Simulation summary

r2SCAN meta-GGA predicts that La2CoAgC [P4/mmm, No. 123] has a bulk modulus of 85 GPa. r²SCAN+U predicts that Ti3O5 [C2/m, No. 12] has a bulk modulus of 152 GPa.